{"formula": "the gas-phase protolysis RuOF4 + (CH3)2NNH2 → RuO(CH3N(CH3)NH)F3 + HF", "xc": "ωB97X-D3(BJ)", "distance between the newly bonded H and F atoms in the second product [Å]": 0.93, "MBO(H–F) for the new bond in the second product": 0.97}
{"formula": "reactant complex (RC) of the protolysis Hf(NH2)2F2(g) + NH3(g) → Hf(NH2)3F(g) + HF(g)", "case": "spin-zero state", "xc": "ωB97X-D3(BJ)", "H–F distance (bond formed in the reaction) [Å]": 2.91, "MBO of the H–F bond that forms in the reaction": 0.00}